{"formula": "beta-MnNi", "case": "+1% axial strain in the [001] direction", "xc": "HSE06", "N(E) within ~0.2 eV of EF [states/eV per atom]": 0.134, "spin polarisation of the electronic states near the Fermi level [%]": 100, "maximum atom-resolved spin moment [Bohr magnetons]": 4.074, "strain energy [meV atom⁻¹]": 0.252, "applied uniaxial stress (σ > 0 for tension) [GPa]": 1.054}
{"formula": "CGe6Si3", "sg": "R3m, No. 160", "case": "+2.4% biaxial (0001) strain at constant perpendicular cell length", "xc": "r2SCAN", "N(E) within ~0.2 eV of EF [states/eV per atom]": 0.059, "strain energy [meV atom⁻¹]": 14.43, "mean in-plane normal stress in the tension-positive convention [GPa]": 4.692}
{"formula": "GeMn2W", "sg": "P4/mmm, No. 123", "case": "+1.5% biaxial strain parallel to (001)", "xc": "WC", "N(E) within ~0.2 eV of EF [states/eV per atom]": 0.459, "Fermi-surface average of vF [10⁵ m/s]": 3.268}
{"formula": "CoIr2MoSi3Ti2", "sg": "Amm2, No. 38", "xc": "LDA", "N(E) within ~0.2 eV of EF [states/eV per atom]": 0.745}
{"formula": "Al5Ni4Ta", "sg": "P4/mmm, No. 123", "case": "+1.5% biaxial strain parallel to (001)", "xc": "BLYP", "N(E) within ~0.2 eV of EF [states/eV per atom]": 0.399}
{"formula": "TaTiSi", "sg": "P-62m", "case": "on the lattice of TaMoSi", "xc": "PBEsol", "N(E) within ~0.2 eV of EF [states/eV per atom]": 0.848}
{"formula": "Hg3Pt2Y3", "sg": "P-62m, No. 189", "xc": "HSEsol", "N(E) within ~0.2 eV of EF [states/eV per atom]": 0.466}
{"formula": "AuCd4", "sg": "I4/m", "case": "on the lattice of AuAg4", "xc": "PBEsol", "N(E) within ~0.2 eV of EF [states/eV per atom]": 0.247}
{"formula": "CuAl2-type dichromium boride", "case": "-1% axial strain in the [001] direction", "xc": "HSE06", "N(E) within ~0.2 eV of EF [states/eV per atom]": 0.371, "strain energy [meV atom⁻¹]": 1.196, "applied uniaxial stress (σ > 0 for tension) [GPa]": -4.610}
{"formula": "SeSiZn", "sg": "P3m1, No. 156", "case": "at 1 GPa", "xc": "LDA", "N(E) within ~0.2 eV of EF [states/eV per atom]": 0.311, "Fermi-surface average of vF [10⁵ m/s]": 8.884}
{"formula": "AgNiW2", "sg": "Pmm2, No. 25", "case": "at 4 GPa", "xc": "r2SCAN", "N(E) within ~0.2 eV of EF [states/eV per atom]": 0.642, "Fermi-surface average of vF [10⁵ m/s]": 3.788}
{"formula": "Sc4Co2NiZn", "sg": "R-3m", "xc": "HSE03", "N(E) within ~0.2 eV of EF [states/eV per atom]": 0.569}